{"compound": "MgMnCu₄Cd₂", "space_group": "P4/mmm, tetragonal", "method": "DFT (PBEsol)", "reflectance (589 nm) [%]": 73.50, "refractive index at 589 nm": 1.352, "k at 589 nm": 3.857, "refractive index at 193 nm": 0.837, "k at 193 nm": 1.712}
{"compound": "Co₂PtPd", "space_group": "P4/mmm, tetragonal", "system": "+1% uniaxial strain along [001]", "method": "HSE06 hybrid DFT", "total magnetic moment per atom [μB per atom]": 1.23}
{"compound": "YNbN₂", "space_group": "P6̄m2, hexagonal", "method": "MACE-MPA-0 (machine-learned potential)", "ΔEf [eV per atom]": -1.34}
{"compound": "In₂GaP₃", "space_group": "Immm, orthorhombic", "method": "PET-MAD-S 1.6 (machine-learned potential)", "remark": "without LO-TO splitting", "top zone-centre optical mode [cm⁻¹]": 276}